Calculated properties

At the HSEsol level, NaAlS2 (#166) shows a net magnetization of 0.00 μ_B/atom.
According to HSE, KAuO (Imma) has a net magnetization of 0.00 μ_B/atom.
At the GGA-PBE level, LiMnCoSi (F-43m) shows a net magnetization of 0.75 μ_B/atom.
At the r²SCAN+rVV10 level, Ba3TiS5 (P63/mcm) shows a net magnetization of 0.01 μ_B/atom.
According to r²SCAN+rVV10, In(OH)2F (#9) has a net magnetization of 0.00 μ_B/atom.
According to r²SCAN+rVV10, Cs4SnF6 (#8) has a net magnetization of 0.00 μ_B/atom.
According to r²SCAN, beryllium chloride (#230) has a net magnetization of 0.00 μ_B/atom.
According to r²SCANh, monoclinic Pb3(PO4)2 (C2/c) has a net magnetization of 0.00 μ_B/atom.
At the r²SCAN level, RhTaO4 (#109) shows a net magnetization of 0.00 μ_B/atom.
According to r²SCAN+rVV10, La3Nb3Mo7S23 (C2/m) has a net magnetization of 0.00 μ_B/atom.
According to r²SCAN, alpha-BaZr(PO4)2 has a net magnetization of 0.00 μ_B/atom.
At the r²SCAN+U level, LiCr2F6 (#1) shows a net magnetization of 0.78 μ_B/atom.